Simulation summary

We ran r2SCAN meta-GGA on a (11-23)-oriented surface of huntite-type yttrium gallium borate in R32, No. 155 and found that its surface energy per unit area is 1.2 J/m2.

We ran r2SCAN meta-GGA on the (211) surface of Li2Ga3SbO8 in P4332 and found that its surface energy per unit area is 1.4 J/m2.

When a (10-17)-oriented surface of Pt9Ag17Si in R3m, No. 160 is calculated with r2SCAN meta-GGA, the surface energy per unit area is 1.2 J/m2.

We ran r2SCAN meta-GGA on the (210) surface of Nb6OsAl in Pm-3 and found that its surface energy per unit area is 2.6 J/m2.

When a (011)-oriented surface of C6O2F4 (fluoranil) in P21/c, No. 14 is calculated with r2SCAN+rVV10, the surface energy per unit area is 0.2 J/m2.

When the (230) surface of Be8Sn7SiAs12P4 in P1 is calculated with r2SCAN meta-GGA (remark: may be polar), the surface energy per unit area is 0.9 J/m2.

We ran r2SCAN+rVV10 on a (0001)-oriented surface of K6MnTe4 in P63mc, No. 186 and found that its surface energy per unit area is 0.3 J/m2.

When a (210)-oriented surface of W5Si3-type pentavanadium trisilicide is calculated with r2SCAN meta-GGA, the surface energy per unit area is 2.8 J/m2.